Computed values

Compound; Symmetry; Functional; Result
monoclinic Bi3InTe4; Pm, monoclinic; r2SCAN+rVV10; "D_calc 7.67 g cm⁻³; decomposition energy (negative if stable) 29 meV per atom; energy of cohesion 2.79 eV atom⁻¹; total density of states (TDOS) at EF 0.15 per eV per atom"
triclinic Ru5Os4Ga3Al3Si9; P-1, triclinic; r2SCAN; net magnetic moment μ 0.00 μ_B/atom